Calculations on InTeO₅H (space group P-1) with r2SCAN yield an enthalpy of formation of -1.18 eV atom⁻¹.